Calculated properties

orthorhombic Sr₁₂Ag₂MgIn (Cmmm)
functional: r2SCAN
theoretical band gap: 0.00 eV

orthorhombic Ti₂TaRh (Ama2)
functional: HSE06
remark: doubtful: it includes the strain energy of another functional's geometry
energy of formation: -0.47 eV per atom

monoclinic Pt₂AuCu₂Pd₃ (C2/m), [010] axis strained uniaxially by +3.6%
functional: r2SCAN
density of states within about 0.2 eV of the Fermi level: 0.736 states/eV per atom
energy relative to the unstrained cell: 6.420 meV/atom
uniaxial stress, positive in tension: 4.225 GPa

cubic SrMgZrVO₆ (F4̄3m)
functional: r2SCAN
volume: 12.3 Å³ per atom

cubic NbCu₃ (Fm3̄m)
functional: vdW-DF2
remark: doubtful: it includes the strain energy of another functional's geometry
energy of formation: 0.16 eV per atom

CaCrO4 (Imma)
functional: HSE06
onset of strong absorption (10 per μm): 4.097 eV
reflectance at 589 nm: 13.04 %
refractive index at 589 nm: 2.131
extinction coefficient at 589 nm: 0.000
refractive index at 193 nm: 2.143
extinction coefficient at 193 nm: 1.111

fcc Ar, external pressure of 1.5 GPa
functional: HSE06+D3
volume: 32.3 Å³ per atom

tetragonal Sn₂TiO₄ (P4₂/mbc)
functional: HSE06
remark: doubtful: the cell is unstable against strain in DFT
shear modulus (Hill average): 19.69 GPa
Young's modulus (Hill average): 54.22 GPa
elastic constant C11: 85.62 GPa
elastic constant C12: 82.09 GPa
elastic constant C13: 35.62 GPa
elastic constant C33: 190.7 GPa